In in place of Hf at the 180° domain wall on (010) in polar orthorhombic (Pca21) Hf0.5Zr0.5O2, with the tetragonal pattern reversed and the polar layers in register, which is locally Pbca, cations ordered in planes that alternate along c, charge -1, defect at (0, 0, 0) of the non-polar parent's cell, one defect per 53 Å² of wall, wall moving with oxygen crossing the cation plane by LDA on r2SCAN+rVV10 geometries (remark: not checked against measurements; uncorrected for its images' field, which can attract the wall) => barrier for the wall to step through the defect (easier direction) 0.860 eV, barrier for the wall to step through the defect (harder direction) 0.893 eV, highest overall climb for the wall to pass the defect (easier direction) 0.871 eV, highest overall climb for the wall to pass the defect (harder direction) 0.893 eV
H dopant on the O site at the 180° (010) domain wall in orthorhombic Pca2_1 Hf0.5Zr0.5O2, wall propagation by O passage through the cation plane, tetragonal mode flipped with zero polar-layer shift (local Pbca stacking), (001)-layered cations, defect charge +1, 4-fold O site at (0.25, 0.25, 0.25) of the nonpolar prototype cell, areal defect density 1/(53 Å²) by r2SCAN on r2SCAN+rVV10 geometries (remark: not checked against measurements; uncorrected for its images' field, which can attract the wall) => barrier for the wall to step through the defect (easier direction) 0.942 eV, barrier for the wall to step through the defect (harder direction) 0.968 eV, highest overall climb for the wall to pass the defect (easier direction) 0.991 eV, highest overall climb for the wall to pass the defect (harder direction) 0.997 eV
polar orthorhombic Pca2₁ ZrO2 with an O vacancy at the 180° domain wall on (010), defect of charge +2 at the 3-coordinated O site (0.25, 0.75, 0.25) in paraelectric parent coordinates, one per 54 Å² of Pbca-like wall, tetragonal pattern inverted, polar layers unshifted, oxygen traversing the cation plane as the wall advances by HSE06 on r2SCAN+rVV10 geometries (remark: not checked against measurements; uncorrected for its images' field, which can attract the wall) => barrier for the wall to step through the defect (easier direction) 1.011 eV, barrier for the wall to step through the defect (harder direction) 1.107 eV, highest overall climb for the wall to pass the defect (easier direction) 1.172 eV, highest overall climb for the wall to pass the defect (harder direction) 1.173 eV
Y in place of Ga at the 180° domain wall on (21-30) in wurtzite GaN, an IDB* with a kink every 2½ cells, whose step moves those kinks, charge 0, one defect per 87 Å² of wall by r2SCAN+rVV10 (remark: not checked against measurements) => barrier for the wall to step through the defect (easier direction) 0.837 eV, barrier for the wall to step through the defect (harder direction) 0.852 eV, highest overall climb for the wall to pass the defect (easier direction) 1.304 eV, highest overall climb for the wall to pass the defect (harder direction) 1.388 eV, barrier for the same area of wall without the defect 1.138 eV
Al in place of Ti at the 180° domain wall on (100) in tetragonal PbTiO3, with a and b clamped to SrTiO3, charge -1, defect at (0.5, 0.5, 0.5) of the non-polar parent's cell, one defect per 65 Å² of wall, wall moving held flat by r2SCAN on r2SCAN+rVV10 geometries (remark: not checked against measurements; uncorrected for its images' field, which can attract the wall) => barrier for the wall to step through the defect (easier direction) 0.230 eV, barrier for the wall to step through the defect (harder direction) 0.230 eV, highest overall climb for the wall to pass the defect (easier direction) 0.454 eV, highest overall climb for the wall to pass the defect (harder direction) 0.455 eV
substitutional Nb on the Li site at the 180° (11-20) domain wall of LiTaO3 (R3c), Y-type wall, q = +4, defect at (0.25, 0.25, 0.25) in the rhombohedral cell of the paraelectric parent, 81 Å² of wall per defect by r2SCAN on r2SCAN+rVV10 geometries (remark: not checked against measurements; the periodic cell distorts the wall's potential step; uncorrected for its images' field, which can attract the wall) => barrier for the wall to step through the defect (easier direction) 1.089 eV, barrier for the wall to step through the defect (harder direction) 1.103 eV, highest overall climb for the wall to pass the defect (easier direction) 1.103 eV, highest overall climb for the wall to pass the defect (harder direction) 1.144 eV
Sc in place of Ga paired with O in place of N at the 180° domain wall on (21-30) in wurtzite GaN, an IDB* with a kink every 2½ cells, whose step moves those kinks, charge +1, defect at (0.333, 0.667, 0) and (0.333, 0.667, -0.5) of the non-polar parent's cell, one defect per 87 Å² of wall by r2SCAN+rVV10 (remark: not checked against measurements; uncorrected for its images' field, which can attract the wall) => barrier for the wall to step through the defect (easier direction) 0.689 eV, barrier for the wall to step through the defect (harder direction) 0.861 eV, highest overall climb for the wall to pass the defect (easier direction) 1.287 eV, highest overall climb for the wall to pass the defect (harder direction) 1.541 eV
Hf dopant on the Zr site at the 180° (010) domain wall in orthorhombic Pca2_1 Hf0.5Zr0.5O2, wall preserving the tetragonal pattern and polar-layer registry, alternating cation layers stacked along c, defect of charge 0 at (0.5, 0, 0.5) in the nonpolar parent cell, one per 53 Å² of wall, oxygen shifting only within its metal tetrahedron as the wall advances by r2SCAN+rVV10 (remark: not checked against measurements) => barrier for the wall to step through the defect (easier direction) 0.166 eV, barrier for the wall to step through the defect (harder direction) 0.197 eV, highest overall climb for the wall to pass the defect (easier direction) 0.197 eV, highest overall climb for the wall to pass the defect (harder direction) 0.197 eV, barrier for the same area of wall without the defect 0.141 eV
N dopant on the O site at the 180° (100) domain wall in orthorhombic Pca2_1 HfO2, tetragonal order retained and polar layers in registry across the DW, defect charge -1, site (0.25, 0.25, 0.25) of the nonpolar reference cell, O site coordination 4, 1 defect/51 Å² of DW, DW propagation by intra-tetrahedral O displacement by HSE06 on r2SCAN+rVV10 geometries (remark: not checked against measurements; the fixed cell favours places midway through a step; depends on the cell's width; uncorrected for its images' field, which can attract the wall) => barrier for the wall to step through the defect (easier direction) 0.374 eV, barrier for the wall to step through the defect (harder direction) 0.376 eV, highest overall climb for the wall to pass the defect (easier direction) 0.422 eV, highest overall climb for the wall to pass the defect (harder direction) 0.464 eV
Hf on the Al site at the 180° domain boundary on the (11-20) plane in wurtzite AlN, armchair 180° wall, charge state +1, A = 107 Å² per defect, wall moved as a whole and held flat by LDA on r2SCAN+rVV10 geometries (remark: not checked against measurements; uncorrected for its images' field, which can attract the wall) => barrier for the wall to step through the defect (easier direction) 1.688 eV, barrier for the wall to step through the defect (harder direction) 1.688 eV, highest overall climb for the wall to pass the defect (easier direction) 1.996 eV, highest overall climb for the wall to pass the defect (harder direction) 1.996 eV
polar orthorhombic Pca2₁ HfO2 with an O vacancy at the 180° domain wall on (010), defect of charge +2 at the 3-coordinated O site (0.25, 0.75, 0.25) in paraelectric parent coordinates, one per 53 Å² of Pbca-like wall, tetragonal pattern inverted, polar layers unshifted, oxygen traversing the cation plane as the wall advances by HSE06 on r2SCAN+rVV10 geometries (remark: not checked against measurements; uncorrected for its images' field, which can attract the wall) => barrier for the wall to step through the defect (easier direction) 1.111 eV, barrier for the wall to step through the defect (harder direction) 1.187 eV, highest overall climb for the wall to pass the defect (easier direction) 1.252 eV, highest overall climb for the wall to pass the defect (harder direction) 1.255 eV
Yb on the Al site at the 180° domain boundary on the (10-10) plane in wurtzite AlN, IDB* (zigzag) domain wall, total defect charge q = 0, one per 185 Å² of wall area, no bowing or kinks during wall motion by HSE06 on r2SCAN+rVV10 geometries (remark: not checked against measurements) => barrier for the wall to step through the defect (easier direction) 5.892 eV, barrier for the wall to step through the defect (harder direction) 6.043 eV, highest overall climb for the wall to pass the defect (easier direction) 6.019 eV, highest overall climb for the wall to pass the defect (harder direction) 6.043 eV, barrier for the same area of wall without the defect 5.947 eV
Sc on the Al site at the 180° domain boundary on the (21-30) plane in wurtzite AlN, +2% biaxial basal-plane strain, IDB* whose step shifts kinks spaced 2½ cells apart, defect in charge state 0, 82 Å² of boundary per defect by HSE06 on r2SCAN+rVV10 geometries (remark: not checked against measurements) => barrier for the wall to step through the defect (easier direction) 0.657 eV, barrier for the wall to step through the defect (harder direction) 0.665 eV, highest overall climb for the wall to pass the defect (easier direction) 0.951 eV, highest overall climb for the wall to pass the defect (harder direction) 1.007 eV, barrier for the same area of wall without the defect 0.824 eV
paired Mg_Al and O_N substituents at the 180° DW on (21-30) in wz-AlN, IDB* structure, kink-kink separation 2.5 cells, kink-mediated wall motion using the existing kinks, charge q = 0, defect at (0.333, 0.667, 0) + (0.333, 0.667, -0.5) in nonpolar-parent fractional coordinates, areal density 1/(82 Å²) on the wall by r2SCAN on r2SCAN+rVV10 geometries (remark: not checked against measurements) => barrier for the wall to step through the defect (easier direction) 0.526 eV, barrier for the wall to step through the defect (harder direction) 0.820 eV, highest overall climb for the wall to pass the defect (easier direction) 1.225 eV, highest overall climb for the wall to pass the defect (harder direction) 1.615 eV, barrier for the same area of wall without the defect 1.027 eV
paired Sc_Al and O_N substituents at the 180° DW on (21-30) in wz-AlN, IDB* structure, kink-kink separation 2.5 cells, kink-mediated wall motion using the existing kinks, charge q = +1, defect at (0.333, 0.667, 0) + (0.667, 0.333, 0) in nonpolar-parent fractional coordinates, areal density 1/(82 Å²) on the wall by LDA on r2SCAN+rVV10 geometries (remark: not checked against measurements; uncorrected for its images' field, which can attract the wall) => barrier for the wall to step through the defect (easier direction) 0.376 eV, barrier for the wall to step through the defect (harder direction) 0.377 eV, highest overall climb for the wall to pass the defect (easier direction) 1.259 eV, highest overall climb for the wall to pass the defect (harder direction) 1.268 eV
tantalum substituting for titanium at the 180-degree domain wall on (100) in tetragonal PbTiO3, film lattice parameters a and b pinned to SrTiO3, defect charge +1, on site (0.5, 0.5, 0.5) of the non-polar prototype cell, one defect in every 65 Å² of wall plane, wall held planar throughout its motion by LDA on r2SCAN+rVV10 geometries (remark: not checked against measurements; uncorrected for its images' field, which can attract the wall; may not be converged with the cell's length) => barrier for the wall to step through the defect (easier direction) 0.307 eV, barrier for the wall to step through the defect (harder direction) 0.308 eV, highest overall climb for the wall to pass the defect (easier direction) 0.396 eV, highest overall climb for the wall to pass the defect (harder direction) 0.398 eV
Y on the Al site at the 180° domain boundary on the (10-10) plane in wurtzite AlN, -2% in-plane (0001) biaxial strain, zigzag inversion domain wall IDB*, charge 0, wall coverage of one defect per 92 Å², sideways motion with the wall held flat by HSE06 on r2SCAN+rVV10 geometries (remark: not checked against measurements) => barrier for the wall to step through the defect (easier direction) 4.048 eV, barrier for the wall to step through the defect (harder direction) 4.095 eV, highest overall climb for the wall to pass the defect (easier direction) 4.160 eV, highest overall climb for the wall to pass the defect (harder direction) 4.204 eV, barrier for the same area of wall without the defect 3.769 eV
Ca on the Ga site at the 180° domain boundary on the (10-10) plane in wurtzite GaN, IDB* (zigzag) domain wall, total defect charge q = -1, one per 99 Å² of wall area, no bowing or kinks during wall motion by r2SCAN on r2SCAN+rVV10 geometries (remark: not checked against measurements; uncorrected for its images' field, which can attract the wall) => barrier for the wall to step through the defect (easier direction) 3.387 eV, barrier for the wall to step through the defect (harder direction) 3.765 eV, highest overall climb for the wall to pass the defect (easier direction) 3.706 eV, highest overall climb for the wall to pass the defect (harder direction) 3.765 eV
Be on the Al site at the 180° domain boundary on the (10-10) plane in wurtzite AlN, IDB* (zigzag) domain wall, total defect charge q = -1, one per 93 Å² of wall area, no bowing or kinks during wall motion by PBEsol on r2SCAN+rVV10 geometries (remark: not checked against measurements; uncorrected for its images' field, which can attract the wall) => barrier for the wall to step through the defect (easier direction) 2.574 eV, barrier for the wall to step through the defect (harder direction) 2.747 eV, highest overall climb for the wall to pass the defect (easier direction) 3.011 eV, highest overall climb for the wall to pass the defect (harder direction) 3.011 eV
In on the Al site at the 180° domain boundary on the (11-20) plane in wurtzite AlN, armchair 180° wall, charge state 0, A = 107 Å² per defect, wall moved as a whole and held flat by r2SCAN+rVV10 (remark: not checked against measurements) => barrier for the wall to step through the defect (easier direction) 2.002 eV, barrier for the wall to step through the defect (harder direction) 2.003 eV, highest overall climb for the wall to pass the defect (easier direction) 2.259 eV, highest overall climb for the wall to pass the defect (harder direction) 2.259 eV, barrier for the same area of wall without the defect 2.042 eV
Ti dopant on the Hf site at the 180° (100) domain wall in orthorhombic Pca2_1 HfO2, with the tetragonal pattern reversed and the polar layers in register, charge 0, defect at (0, 0, 0) of the non-polar parent's cell, one defect per 51 Å² of wall, wall moving with oxygen crossing the cation plane by r2SCAN+rVV10 (remark: not checked against measurements) => barrier for the wall to step through the defect (easier direction) 0.031 eV, barrier for the wall to step through the defect (harder direction) 0.136 eV, highest overall climb for the wall to pass the defect (easier direction) 0.224 eV, highest overall climb for the wall to pass the defect (harder direction) 0.251 eV, barrier for the same area of wall without the defect 0.097 eV
Ta in place of Hf at the 180° domain wall on (010) in polar orthorhombic (Pca21) HfO2, with the tetragonal pattern reversed and the polar layers in register, which is locally Pbca, charge +1, defect at (0, 0, 0) of the non-polar parent's cell, one defect per 53 Å² of wall, wall moving with oxygen crossing the cation plane by r2SCAN+rVV10 (remark: not checked against measurements; uncorrected for its images' field, which can attract the wall) => barrier for the wall to step through the defect (easier direction) 0.917 eV, barrier for the wall to step through the defect (harder direction) 0.925 eV, highest overall climb for the wall to pass the defect (easier direction) 0.953 eV, highest overall climb for the wall to pass the defect (harder direction) 0.953 eV
Sc_Ga–V_N pair at the 180° domain wall lying in the (10-10) plane of wurtzite GaN, zigzag inversion domain boundary (IDB*), charge state q = +1, defect at fractional coordinates (0.333, 0.667, 0) and (0.333, 0.667, -0.5) of the non-polar parent cell, one defect per 99 Å² of wall, planar wall motion by PBEsol on r2SCAN+rVV10 geometries (remark: not checked against measurements; uncorrected for its images' field, which can attract the wall) => barrier for the wall to step through the defect (easier direction) 2.901 eV, barrier for the wall to step through the defect (harder direction) 3.250 eV, highest overall climb for the wall to pass the defect (easier direction) 3.700 eV, highest overall climb for the wall to pass the defect (harder direction) 3.733 eV
a vacancy of O at the 180° domain wall on (100) in tetragonal PbTiO3, with a and b clamped to SrTiO3, charge +2, defect at (0, 0.5, 0.5) of the non-polar parent's cell, one defect per 65 Å² of wall, wall moving held flat by PBEsol on r2SCAN+rVV10 geometries (remark: not checked against measurements; uncorrected for its images' field, which can attract the wall) => barrier for the wall to step through the defect (easier direction) 0.224 eV, barrier for the wall to step through the defect (harder direction) 0.425 eV, highest overall climb for the wall to pass the defect (easier direction) 0.596 eV, highest overall climb for the wall to pass the defect (harder direction) 0.597 eV
P on the N site at the 180° domain boundary on the (11-20) plane in wurtzite AlN, armchair 180° wall, charge state 0, A = 107 Å² per defect, wall moved as a whole and held flat by PBEsol on r2SCAN+rVV10 geometries (remark: not checked against measurements) => barrier for the wall to step through the defect (easier direction) 1.662 eV, barrier for the wall to step through the defect (harder direction) 1.662 eV, highest overall climb for the wall to pass the defect (easier direction) 2.042 eV, highest overall climb for the wall to pass the defect (harder direction) 2.042 eV, barrier for the same area of wall without the defect 1.873 eV
Si on the Al site at the 180° domain boundary on the (21-30) plane in wurtzite AlN, +4% biaxial basal-plane strain, IDB* whose step shifts kinks spaced 2½ cells apart, defect in charge state +1, 83 Å² of boundary per defect by r2SCAN on r2SCAN+rVV10 geometries (remark: not checked against measurements; uncorrected for its images' field, which can attract the wall) => barrier for the wall to step through the defect (easier direction) 1.251 eV, barrier for the wall to step through the defect (harder direction) 1.252 eV, highest overall climb for the wall to pass the defect (easier direction) 1.299 eV, highest overall climb for the wall to pass the defect (harder direction) 1.351 eV
substitutional Mo on the Nb site at the 180° (11-20) domain wall of LiNbO3 (R3c), Y-type wall, q = +1, defect at (0.5, 0.5, 0.5) in the rhombohedral cell of the paraelectric parent, 82 Å² of wall per defect by HSE06 on r2SCAN+rVV10 geometries (remark: not checked against measurements; uncorrected for its images' field, which can attract the wall) => barrier for the wall to step through the defect (easier direction) 0.217 eV, barrier for the wall to step through the defect (harder direction) 0.217 eV, highest overall climb for the wall to pass the defect (easier direction) 0.337 eV, highest overall climb for the wall to pass the defect (harder direction) 0.338 eV
Cd in place of Al at the 180° domain wall on (10-10) in wurtzite AlN, the zigzag inversion boundary IDB*, charge -1, one defect per 93 Å² of wall, wall moving held flat by r2SCAN+rVV10 (remark: not checked against measurements; uncorrected for its images' field, which can attract the wall) => barrier for the wall to step through the defect (easier direction) 3.285 eV, barrier for the wall to step through the defect (harder direction) 3.578 eV, highest overall climb for the wall to pass the defect (easier direction) 3.564 eV, highest overall climb for the wall to pass the defect (harder direction) 3.613 eV
Ce dopant on the Hf site at the 180° (100) domain wall in orthorhombic Pca2_1 HfO2, defect at (0, 0, 0) of the nonpolar prototype cell, charge state 0, one per 51 Å² of a wall that preserves the tetragonal pattern and polar-layer registry and moves with each O staying in its cation tetrahedron by r2SCAN+rVV10 (remark: not checked against measurements; the fixed cell favours places midway through a step; depends on the cell's width) => barrier for the wall to step through the defect (easier direction) 0.070 eV, barrier for the wall to step through the defect (harder direction) 0.071 eV, highest overall climb for the wall to pass the defect (easier direction) 0.413 eV, highest overall climb for the wall to pass the defect (harder direction) 0.418 eV
La dopant on the Hf site at the 180° (010) domain wall in orthorhombic Pca2_1 Hf0.5Zr0.5O2, Pbca-like DW, reversed tetragonal mode, in-register polar layers, c-layered cations, q = -1, defect at nonpolar parent position (0, 0, 0), ADW = 53 Å² per defect, DW motion via the through-cation-plane O path by LDA on r2SCAN+rVV10 geometries (remark: not checked against measurements; uncorrected for its images' field, which can attract the wall) => barrier for the wall to step through the defect (easier direction) 0.729 eV, barrier for the wall to step through the defect (harder direction) 0.819 eV, highest overall climb for the wall to pass the defect (easier direction) 0.885 eV, highest overall climb for the wall to pass the defect (harder direction) 0.953 eV
Hi⁺ bonded to O at the 180° domain boundary on the (010) plane in polar Pca2₁ HfO2, defect of charge +1 at the 3-coordinated O site (0.25, 0.75, 0.25) in paraelectric parent coordinates, one per 53 Å² of Pbca-like wall, tetragonal pattern inverted, polar layers unshifted, oxygen traversing the cation plane as the wall advances by PBEsol on r2SCAN+rVV10 geometries (remark: not checked against measurements; uncorrected for its images' field, which can attract the wall) => barrier for the wall to step through the defect (easier direction) 0.773 eV, barrier for the wall to step through the defect (harder direction) 0.813 eV, highest overall climb for the wall to pass the defect (easier direction) 0.907 eV, highest overall climb for the wall to pass the defect (harder direction) 0.922 eV
Sc dopant on the Hf site at the 180° (100) domain wall in orthorhombic Pca2_1 HfO2, defect at (0, 0, 0) of the nonpolar prototype cell, charge state -1, one per 51 Å² of a wall that preserves the tetragonal pattern and polar-layer registry and moves with each O staying in its cation tetrahedron by HSE06 on r2SCAN+rVV10 geometries (remark: not checked against measurements; the fixed cell favours places midway through a step; depends on the cell's width; uncorrected for its images' field, which can attract the wall) => barrier for the wall to step through the defect (easier direction) 0.324 eV, barrier for the wall to step through the defect (harder direction) 0.327 eV, highest overall climb for the wall to pass the defect (easier direction) 0.348 eV, highest overall climb for the wall to pass the defect (harder direction) 0.350 eV